revPBE gives Cu<sub>2</sub>ScAlO<sub>4</sub> (P-3m1, no. 164) an enthalpy of formation of -2.00 eV per atom.
PET-OMat-S (machine-learned potential) predicts that ordered Nb<sub>0.5</sub>Ta<sub>0.5</sub>C (P4/mmm, no. 123) has an enthalpy of formation of -0.58 eV per atom.